Computed values

| compound | space group | method | result |
|---|---|---|---|
| Ba2LuPaO6 | Fm-3m | r²SCAN | ε_inf 4.13; lowest optical phonon frequency at Γ -139 cm⁻¹; maximum zone-center phonon frequency with LO-TO splitting 783 cm⁻¹ |
| Cd3UO6 | P2_1/c | r²SCAN | ε_inf 4.92; lowest optical phonon frequency at Γ 25 cm⁻¹; maximum zone-center phonon frequency with LO-TO splitting 701 cm⁻¹; mean wavenumber of the polar vibrational modes 31 cm⁻¹ |
| hafnium carbodiimide | C2/m | r²SCAN | ε_inf 4.52; lowest optical phonon frequency at Γ 145 cm⁻¹; maximum zone-center phonon frequency with LO-TO splitting 2289 cm⁻¹ |
| NaSnP | P6_3mc | r²SCAN | ε_inf 8.98; lowest optic-mode frequency ω_opt,min 37 cm⁻¹; maximum zone-center phonon frequency with LO-TO splitting 323 cm⁻¹; vibrational frequency of sodium moving in phase with its own copies 129 cm⁻¹ |
| lead chloride iodide | Pnma | r²SCAN | ε_inf 6.65 |
| LiGaTiO4 | Imma | r²SCAN | ε_inf 4.56; lowest optic-mode frequency ω_opt,min 82 cm⁻¹; maximum zone-center phonon frequency with LO-TO splitting 851 cm⁻¹; vibrational frequency of lithium moving in phase with its own copies 406 cm⁻¹ |
| NaSbSe2 | R-3m | r²SCAN | ε_inf 10.63; lowest optical phonon frequency at Γ 48 cm⁻¹; maximum zone-center phonon frequency with LO-TO splitting 206 cm⁻¹; mean wavenumber of the polar vibrational modes 49 cm⁻¹ |
| BaPbHf2S6 | Pmn2_1 | r²SCAN | ε_inf 8.80 |
| PbFCl-type bismuth oxybromide | - | HSE06+D3 | ε_inf 6.04; lowest optical phonon frequency at Γ 68 cm⁻¹; maximum zone-center phonon frequency with LO-TO splitting 549 cm⁻¹; minimum eigenvalue of the static dielectric tensor 10.12 |
| scheelite-type NaTcO4 | I41/a | r²SCAN | ε_inf 3.05; lowest optic-mode frequency ω_opt,min 99 cm⁻¹; maximum zone-center phonon frequency with LO-TO splitting 966 cm⁻¹; width of the range with a negative dielectric constant within the 770–1250 cm⁻¹ window 54 cm⁻¹ |
| Cs3GaWO6 | P-1 | r²SCAN | ε_inf 2.57; lowest optical phonon frequency at Γ 17 cm⁻¹; maximum zone-center phonon frequency with LO-TO splitting 931 cm⁻¹ |
| Ba4Ti3O10 | Fmm2 | r²SCAN | ε_inf 4.99; lowest optical phonon frequency at Γ 64 cm⁻¹; maximum zone-center phonon frequency with LO-TO splitting 675 cm⁻¹ |
| Sr5(AsO4)3Cl | P63/m | r²SCAN | ε_inf 2.98; lowest optical phonon frequency at Γ 52 cm⁻¹; maximum zone-center phonon frequency with LO-TO splitting 881 cm⁻¹ |
| RbB2F7 | P1 | r²SCAN | ε_inf 1.76 |
| NaTl3Se4 | P4/mcc | r²SCAN | ε_inf 9.42 |
| thallium lead trichloride | R3c | r²SCAN | ε_inf 4.05 |